crystal	space group	system	functional	remark	result
Hf₅Ru₄Zn (110)	P4/mmm, No. 123	9.1 Å thick	HSE	doubtful: it includes the strain energy of another functional's geometry	surface energy 2.41 J/m2
NiAs-type AlAs	P63/mmc	-	r²SCAN	doubtful	density of states within about 0.4 eV of the Fermi level 0.207 states/eV per atom
Bi₂OSF₂	Pmc2₁, No. 26	-	r²SCAN	-	lowest optical phonon at the zone centre (negative if imaginary) -57.29 cm⁻¹
MgCd₄O₅ (001)	I4/m, No. 87	9.2 Å thick	r²SCAN	-	ionization energy 4.98 eV
TaNb₂Mo₃	Pmma, No. 51	-	HSEsol	-	density of states within about 0.4 eV of the Fermi level 0.636 states/eV per atom
Zr₄NbC₅	R3̄m, No. 166	nitrogen on the carbon site (N_C) (site 1 of 3), x_N = 20%	HSE	-	density of states within about 0.4 eV of the Fermi level 0.206 states/eV per atom
BaMnAl₃	Pm3̄m, No. 221	neutral barium-on-aluminum antisite (Ba_Al), 40-atom host supercell, chemical potentials taken from the elemental phases	GGA-PBEsol	doubtful	formation energy 2.11 eV
Ga₃Al₃NAs₅	Pm, No. 6	-	vdW-DF3-opt1	-	density of states within about 0.4 eV of the Fermi level 0.032 states/eV per atom
USiS	P4/nmm, No. 129	tantalum on the uranium site (Ta_U), 1 of 8 replaced	r²SCAN	doubtful: the cell isn't fully relaxed	density of states within about 0.4 eV of the Fermi level 0.766 states/eV per atom; spin polarisation near the Fermi level 71.65 %; net spin moment of the cell 16.12 μB; largest spin moment on one atom 2.363 μB
TaSi₂ (tantalum disilicide)	P3₁12, No. 151	silver on the tantalum site (Ag_Ta), 1 of 9 replaced	MACE-MPA-0 (machine-learned potential)	-	substitution energy 3.54 eV
Ni₄Si (110)	I4/m, No. 87	11.5 Å thick	HSEsol	doubtful: it includes the strain energy of another functional's geometry	surface energy 2.67 J/m2
TaNi6Zn	P-6m2	neutral Ni vacancy (site 1 of 2), 24-atom cell, from the pure elements	GGA-PBEsol	-	formation energy 1.70 eV
SrCa8Pd6	R-3	-	GGA-PBEsol	-	volume 25.7 Å³/atom
SrCaNF	R3m	-	HSE	-	calculated band gap 2.88 eV
Mn₄CuS₈	F4̄3m, No. 216	-	GGA-PBEsol	not the ground state	formation energy -0.62 eV/atom
ScGaAl4N6	P3m1	neutral Al vacancy (site 4 of 4), 36-atom cell	LDA	-	net spin moment of the cell 3 μB; largest spin moment on one atom 0.252 μB